DFT results

## cubic ordered Ga$_{0.75}$Al$_{0.25}$P in P$\bar{4}$3m, substitutional B impurity at the P site, atomically ordered alloy
DFT-r2SCAN results
boron Bader net charge at a total defect charge of 0: -1.03 e
boron Bader net charge at a total defect charge of -1: -1.10 e
boron Bader net charge at a total defect charge of -2: -1.29 e

## the reaction N2O* → NO* + N* on Ru(0001) precovered with 1.3 dmbd per nm², 1.59 nm² cell, dmbd: 2,3-dimethylbutadiene
rev-vdW-DF2 results
remark: not checked against measurements
ΔE$_r$ (each adsorbed species calculated separately): -2.22 eV

## baddeleyite-type HfO$_2$, pair made of a substitutional Mg impurity at the Hf site and a substitutional F impurity at the O site, charge 0, spin 1/2, on the O site with 3 Hf at a mean 2.08 Å, about C1 symmetry, nucleus: O with 1 Mg at 2.17 Å and 2 Hf at 2.17 to 2.23 Å, with the most spin
PBEsol on HSE06 geometries results
remark: this charge is never the stable one
isotropic ¹⁷O HFCC: -21.1 MHz
anisotropic part b of the ¹⁷O hyperfine interaction (A∥ = a$_{iso}$ + 2b): -87.2 MHz
¹⁷O quadrupole coupling constant: -9.65 MHz
net spin within the atom's Voronoi cell: 0.599 electrons

## W at the Σ = 9 (114)[1$\bar{1}$0] symmetric tilt grain boundary in fcc Rh, on Rh sites, solute coverage 0.82 atoms/nm²
r2SCAN + Landauer transport results
remark: this method missed its lab check on pure metals' clean boundaries; may not be converged
additional specific resistance due to the solute: 0.022 fΩ m²
ASR (area-specific resistance): 0.432 fΩ m²
mean electron reflection probability: 50.6 %
area-normalized Landauer conductance: 1.172 ×10¹⁵ S/m²

## CH$_4$ adsorbed on Al/Cu-terminated θ-CuAl$_2$(101)
rev-vdW-DF2 results
remark: this method missed its lab check
adsorption energy, with more negative values meaning stronger binding: -0.12 eV

## an adlayer of atomic O on Al-terminated NiAl(100), 1.0 nm² cell
optB88-vdW//rev-vdW-DF2 results
remark: not checked against measurements; the surface itself rearranges
average formation energy per adsorbate at a coverage of 12.1 nm⁻², relative to gas-phase O$_2$: -4.67 eV

## zinc-blende InSb in F-43m, interstitial Mn, with the pure elements as reservoirs
r2SCAN+rVV10 with HSE06 band edges results
remark: an unsure finite-size correction; a lower state may be missing; not checked against measurements
formation energy for E$_F$ in the middle of the band gap: 0.56 eV
stable charge state q at midgap E$_F$: 2 e

## α-GaN, pair made of Li in an interstitial position and a substitutional As impurity at the N site, lowest-energy configuration for each charge state
DD-r2SCAN results
remark: the pair may not be bound; not checked against measurements
lowest of the three principal elastic dipole components, charge +2, Fermi level pinned to the VBM (positive = lattice dilation): 25.9 eV
intermediate principal double-force moment of the defect (elastic dipole, positive = expansive), charge +2, Fermi level at the top of the valence band: 28.6 eV
largest eigenvalue of the defect force-dipole tensor at charge +2, with the Fermi level at the valence band edge (positive when the defect expands the lattice): 31.4 eV